crystal & space group & system & method & remark & result \\
\hline
MgS & P63mc & - & r²SCAN & - & calculated smallest direct gap 4.160 eV \\
SnGe2Si3N8 & Pm & neutral V_Si (site 3 of 3), pure-element reservoirs, 28-atom supercell & PET-OMat-S+D3(BJ) (machine-learned potential) & doubtful: the cell isn't fully relaxed & defect formation energy 11.23 eV \\
GaInCu2O4 & P-3m1 & (11-20) face, 6.4 Å thick film & GGA-PBE & - & calculated band gap 0.49 eV \\
GaIn3Se4 & I-42m & - & PW91 & - & volume 28.4 Å³ per atom \\
FeCu4Al5 & C2/m & (010) surface, 8.0 Å film & GGA-PBEsol & - & work function 4.66 eV \\
Cu5Ni2 & C2/m & (100) face, 4.1 Å thick film & vdW-DF-C09 & - & density of states within about 0.2 eV of the Fermi level 0.867 states/eV per atom \\
AlIn2P2As & P3m1 & Si_As, 1-in-4 replacement & r²SCAN & - & lattice constant a 4.091 Å; lattice constant c 10.19 Å; mean distance from the doped site to its 4 nearest neighbours 2.552 Å; change in volume per atom -0.449 % \\
TaGeSi & P3212 & (0001) surface, 8.9 Å film & GGA-PBE & - & mean distance to the nearest neighbour 2.603 Å; distance between the film's outermost nuclei 7.144 Å; shortest distance between two atoms 2.537 Å \\
CsCl-type HgLa & - & (110) face, 8.3 Å thick film & GGA-PBE & - & work function 3.18 eV \\
GaInSc2O6 & R3 & Al_Ga, 1-in-4 replacement & PET-MAD-S 1.6 (machine-learned potential) & - & substitution energy -2.85 eV \\
vacancy-ordered double perovskite PtRb2I6 & - & neutral O_i, supercell of 36 atoms & GGA-PBE & doubtful: the moment doesn't fit the electron count, so bands are partly filled on this k-mesh & net spin moment of the cell 1.873 μB; largest spin moment on one atom 1.192 μB \\
SbVO4 & I-4m2 & - & GGA-PBEsol & not the ground state; doubtful & largest spin moment on one atom 1.331 μB \\
NiLaSi & I41md & (100) face, 10.5 Å thick film & GGA-PBE & - & density of states within about 0.2 eV of the Fermi level 0.782 states/eV per atom \\
Pd & Fm-3m & Cd_Pd, 1-in-27 replacement & GGA-PBEsol & doubtful & density of states within about 0.4 eV of the Fermi level 1.425 states/eV per atom \\
SnZrS4 & P2/m & free-standing 2D crystal, 3-layer-thick film & PBE+D3(BJ) & - & ionization potential 6.55 eV \\
Ge4SSeTe2 & Pm & sheet, 2 layers & rev-vdW-DF2 & - & hole mass (harmonic mean over directions) 0.257 m_e \\
HgCdTe2 & P3m1 & - & GGA-PBE & - & lattice constant a 4.679 Å; lattice constant c 7.670 Å \\
Hf5C2N3 & C2/m & - & PET-OMat-S (machine-learned potential) & - & energy of formation -1.55 eV per atom \\
Ti & - & (11-20) film, about 9 Å thick, with Nb for the outermost Ti & GGA-PBEsol & - & calculated band gap 0.00 eV \\
Si2N2O & Cmc21 & (010) face, 8.3 Å thick film & PBE0@PBE & - & calculated band gap 5.23 eV \\
Ge2BiSbTe5 & Cm & - & r2SCAN0 & doubtful & calculated widest gap near the Fermi level 1.165 eV; calculated gap between filled and empty levels 1.165 eV \\
pyrolusite (MnO2) & - & Sn_Mn, 1-in-8 replacement & GGA-PBE & doubtful: it includes the strain energy of another functional's geometry & substitution energy 1.74 eV \\
monoclinic NaOH & - & (010) face, 5.1 Å thick film & r²SCAN & - & distance between the film's outermost nuclei 4.559 Å; shortest distance between two atoms 0.964 Å \\
ilmenite TiFeO3 & R-3 & Ru substituting for Fe, 1 in 8 & HSEsol & - & net spin moment of the cell 28 μB; largest spin moment on one atom 3.453 μB \\
PdAuSn2 & P-3m1 & (10-10) surface, 10.8 Å film & GGA-PBEsol & - & surface energy 0.90 J/m² \\
MnTe2 & - & slab cut parallel to the (001) plane, ~8 Å thick, outermost Mn replaced by Sn & GGA-PBE & - & net moment 0.32 μB per atom \\
WSi2 & - & slab cut parallel to the (110) plane, ~9 Å thick, outermost W replaced by Mo & LDA & - & density of states within about 0.2 eV of the Fermi level 0.475 states/eV per atom \\
InTe & P63/mmc & free-standing 2D crystal, 1 monolayer & PBE+D3(BJ) & - & ionization potential 5.46 eV \\
AlGa2P2As & P3m1 & Ge_P (next to 3 Al and 1 Ga), 1-in-8 replacement & GGA-PBE & - & lattice constant a 3.957 Å; lattice constant c 9.762 Å; mean distance from the doped site to its 4 nearest neighbours 2.454 Å; change in volume per atom 1.323 % \\
SiO2 & P1 & neutral H_i, supercell of 24 atoms & LDA & - & net spin moment of the cell 1 μB; largest spin moment on one atom 0.920 μB \\
TaNbO5 & Pmc21 & - & GGA-PBE & - & calculated band gap 2.73 eV \\
Ta2PdS6 & - & free-standing 2D crystal & PET-OMAD-S (machine-learned potential) & - & energy of formation -0.91 eV per atom \\